glassy Ge20Si5Te30Se45
functional: r2SCAN+rVV10
remark: a learned potential made the glass
mass density ρ_m: 4.550 g/cc
Young modulus: 15.5 GPa
mean coordination number (MCN): 2.53
average distance between bonded atoms: 2.478 Å
formation energy E_f: -0.120 eV per atom

amorphous Ge41Se59
functional: r2SCAN with HSE06's shift
remark: a learned potential made the glass; this method failed a lab check: Tauc gap, between like materials
calculated Tauc gap: 1.26 eV

glassy 64HfO2·30SiO2·6TiO2
functional: r2SCAN with HSE06's shift
remark: a learned potential made the glass
calculated Tauc gap: 4.52 eV
refractive index at 633 nm: 1.902

glassy 87.2HfO2·10.3SiO2·2.6Al2O3
functional: r2SCAN+rVV10
remark: a learned potential made the glass
mass density ρ_m: 8.568 g/cc
Young modulus: 151 GPa
average cation CN: 6.17
average distance between bonded atoms: 2.068 Å
formation energy E_f: -3.63 eV per atom

glassy 33.3La2O3·34.7ZrO2·32BaO
functional: r2SCAN with HSE06's shift
remark: a learned potential made the glass
calculated Tauc gap: 5.02 eV
refractive index at 633 nm: 2.033

glassy Ta0.45Si0.35Y0.15Sc0.05O1.062N0.708
functional: a learned potential
ρ_mass: 5.912 g/cc
number density n: 73.74 atoms/nm³
average cation coordination: 5.12

glassy B18C16N18H48 (2.322 g/cm3)
functional: r2SCAN with HSE06's shift
remark: a learned potential made the glass; this method failed a lab check: refractive index
refractive index at 633 nm: 2.078

glassy Si0.7Y0.3O0.411N0.959
functional: r2SCAN with HSE06's shift
remark: a learned potential made the glass
calculated Tauc gap: 4.19 eV
refractive index at 633 nm: 2.047

amorphous As21Si15Te64
functional: r2SCAN+rVV10
remark: a learned potential made the glass
mass density ρ_m: 4.919 g/cc
Young modulus: 17.4 GPa
mean coordination number (MCN): 2.55
average distance between bonded atoms: 2.603 Å
formation energy E_f: 0.0674 eV per atom

glassy 45.1TiO2·22La2O3·32.9HfO2
functional: r2SCAN with HSE06's shift
remark: a learned potential made the glass
calculated Tauc gap: 4.45 eV
refractive index at 633 nm: 2.148

glassy 66.7SiO2·18.7K2O·10.7Al2O3·4B2O3
functional: r2SCAN
remark: a learned potential made the glass
static relative permittivity: 5.55

glassy 33.9Ta2O5·26.1La2O3·13.9Nb2O5·26.1ZrO2
functional: r2SCAN+rVV10
remark: a learned potential made the glass
mass density ρ_m: 6.588 g/cc
Young modulus: 84.8 GPa
average cation CN: 6.36
average distance between bonded atoms: 2.189 Å
formation energy E_f: -3.34 eV per atom

amorphous Si61Y39 oxide
functional: r2SCAN+rVV10
remark: a learned potential made the glass
mass density ρ_m: 3.539 g/cc
Young modulus: 78.3 GPa
average cation CN: 4.94
average distance between bonded atoms: 1.968 Å
formation energy E_f: -3.31 eV per atom

glassy 50MgO·50SiO2
functional: r2SCAN
remark: a learned potential made the glass
static relative permittivity: 6.89

glassy Si0.515Al0.405Y0.08O1.235N0.348
functional: HSE06
remark: a learned potential made the glass
calculated band gap (tail states included): 4.60 eV

glassy Si30Te50Se20
functional: r2SCAN
remark: a learned potential made the glass
static relative permittivity: 9.98

glassy Ga6Ge50Sb13S31
functional: r2SCAN with HSE06's shift
remark: a learned potential made the glass; this method failed a lab check: Tauc gap, between like materials
calculated Tauc gap: 0.636 eV

amorphous Sn50Ge25W20Si5 oxide
functional: r2SCAN+rVV10
remark: a learned potential made the glass
mass density ρ_m: 5.668 g/cc
Young modulus: 72.9 GPa
average cation CN: 5.21
average distance between bonded atoms: 1.939 Å
formation energy E_f: -1.86 eV per atom

glassy As40Te33Se27
functional: r2SCAN with HSE06's shift
remark: a learned potential made the glass; this method failed a lab check: Tauc gap, between like materials
calculated Tauc gap: 0.968 eV

amorphous Si56B44 oxynitride with 22% N
functional: r2SCAN with HSE06's shift
remark: a learned potential made the glass
calculated Tauc gap: 6.23 eV
refractive index at 633 nm: 1.540

melt-quenched amorphous Fe70Ti8Cr6B16
functional: r2SCAN
remark: a learned potential made the glass
mass density ρ_m: 7.038 g/cc
mean coordination number (MCN): 12.2
average distance between bonded atoms: 2.525 Å
formation energy E_f: 0.0406 eV per atom

amorphous La65Si35 oxide
functional: a learned potential
ρ_mass: 5.152 g/cc
number density n: 65.37 atoms/nm³
average cation coordination: 6.098

glassy P5Se68S27
functional: r2SCAN with HSE06's shift
remark: a learned potential made the glass
refractive index at 1550 nm: 2.425

glassy 71.8SiO2·19.2K2O·9Na2O
functional: r2SCAN with HSE06's shift
remark: a learned potential made the glass
calculated Tauc gap: 5.56 eV
refractive index at 633 nm: 1.499